DFT results

[r2SCAN-D4//ωB97X-D3(BJ)] gas-phase protolysis Pt(CH3)3Cp + CH3OH → Pt(CH3O)(CH3)3 + CpH (remark: the same calculation in ωB97M-V missed its lab check on activation energies; the saddle lies below the separated products): activation enthalpy at 298 K relative to the separated reactants on the singlet surface = 57.3 kJ/mol
[HSE06 ΔSCF on r2SCAN+rVV10 geometries] bare MgO(100) surface, F atom (bonded to B) of intact adsorbed BF3, coverage 0.71 per nm² (remark: its lab check passed, but had no case like this): F 1s binding energy (referenced to the vacuum level of the adsorbate-free surface, calibrated to one measured line) = 690.72 eV
[LAK on r2SCAN geometries] amorphous In-Ga-Zn-O (In:Ga:Zn = 1:4:1), In atom (with a share of the trapped electrons; neighbours O at 2.23, 2.24, 2.28, 2.36 and 2.45 Å; nearest metal Zn at 2.61 Å; 3.31 Å from the defect) at interstitial H (charge -1; as a hydroxyl; nearest metals Ga at 2.3 Å, Ga at 2.5 Å, Ga at 2.5 Å, Ga at 2.9 Å and In at 3.3 Å) (remark: such values missed their lab check, which had only other elements; a learned potential made the glass; metals trap two of the electrons, and in HSE06 such forms are almost never as stable as charge +1; includes a lasting rearrangement of the glass): C_Q(¹¹⁵In) = -328 MHz, quadrupolar asymmetry parameter ηQ = 0.31
[r2SCAN on HSE06 geometries] hexagonal La2O3 [P-3m1], Sn on La's site, charge -2, spin 1/2, about C1 symmetry, nucleus: Sn with 3 O at 2.27 to 2.31 Å, part of the defect and with the most spin (remark: this charge is never the stable one; the isotropic part lacks core polarization): Fermi contact term of the ¹¹⁹Sn hyperfine interaction = 1349 MHz, anisotropic ¹¹⁹Sn hyperfine coupling constant b (A∥ = a + 2b) = -398 MHz
[RPBE//rev-vdW-DF2] surface reaction SiH₃N(CH₃)₂(a) → N(CH₃)₂(a) + SiH₃(a) on Si-terminated TaSi₂(101̄2) with Cl preadsorbed at 7.9 atoms nm⁻², 1.53 nm² cell (remark: the layer has a lower arrangement that the search missed; the surface itself rearranges; the layer rearranges into a higher form than its reference, and a lower one may exist; may include a further rebuilding of the surface; any barrier to entering the layer is left out): Ea,app (from the gas-phase reactant) = 1.76 eV
[DD-PBE0 on HSE06 geometries] α-Al₂O₃ [R3̄c, rhombohedral], (Zn(Al)–Hf(Al)) defect complex, charge -1, spin 1/2, about C1 symmetry, nucleus: Al with 6 O at 1.81 to 2.00 Å, 3.27 Å from the atom with the most spin (remark: the isotropic part lacks core polarization): ²⁷Al Fermi contact coupling A_iso = 13.6 MHz, axial part b of the aluminum-27 hyperfine interaction (A∥ = A_iso + 2b) = 0.70 MHz
[DD-PBE0 on HSE06 geometries] h-BN [P63/mmc], Be on B's site next to C on N's site, at the measured lattice, charge +1, spin 1/2, about Cs symmetry, nucleus: C with 2 B at 1.53 Å and 1 Be at 1.75 Å, part of the defect, 2.59 Å from the atom with the most spin: ¹³C isotropic hyperfine parameter a_iso = 22.6 MHz, axial component b of the carbon-13 hyperfine tensor (A∥ = a + 2b) = -35.9 MHz, net unpaired spin inside the atomic Voronoi polyhedron = -0.119 electrons
[r2SCAN on r2SCAN+rVV10 geometries] Sr-on-Hf substitutional defect at a head-to-tail 90° domain wall parallel to (011) in polar o-phase (Pca21) HfO₂, a twin that exchanges b and c, by the operation (a,c,b), charge -2, defect at (0, 0, 0) of the non-polar parent's cell, one defect per 74 Å² of wall, wall moving with oxygen staying in its cation tetrahedron (remark: not checked against measurements): domain-wall propagation barrier in the absence of the defect, at equal wall area = 0.064 eV
[HSE06 + a hydrogenic model with r2SCAN's band mass] AlGaSb₂ [P4̄m2, tetragonal], Mg(Al), an ordered alloy (remark: spin-orbit coupling matters here, and is left out; not checked against measurements): E(0/-) - E_VBM = 0.02 eV, E_CBM - E(0/-) = 1.07 eV
[r2SCAN molecular dynamics] pristine In₀.₅Ga₀.₅As(110), recoil ejection of Ga from the surface, kick 50° from the outward normal at a random open azimuth to the Ga atom, which has 3 Ga-As bonds to the surface and lies 0.84 Å below the highest atom, 1.46 nm² cell at 0 K, one trajectory after a recoil of 11.49 eV: force pulling the Ga atom back toward the surface at 14.27 fs = 1.26 eV/Å, force pulling the Ga atom back toward the surface at 29.9 fs = 1.04 eV/Å, force pulling the Ga atom back toward the surface at 44.45 fs = 0.71 eV/Å, force pulling the Ga atom back toward the surface at 61.23 fs = 0.63 eV/Å, force pulling the Ga atom back toward the surface at 80.24 fs = 0.39 eV/Å, force pulling the Ga atom back toward the surface at 97.58 fs = 0.65 eV/Å
[rev-vdW-DF2] atomic S on the Si-terminated tetragonal WSi2(112) surface, 1.2 S atoms/nm², most stable site: maximum relaxation distance of any host atom = 0.40 angstrom, host-lattice distortion energy E_dist = 0.49 eV
[r2SCAN+rVV10] wurtzite AlN alloyed with Mg and Zr at 8.33% and 8.33% of the cation sites, respectively, (0001) film at -1% biaxial strain, one quasi-random Al40Mg4Zr4N48 cell (remark: the same calculation in HSE06 missed its lab check): theoretical bandgap (counting any defect levels) = 2.97 eV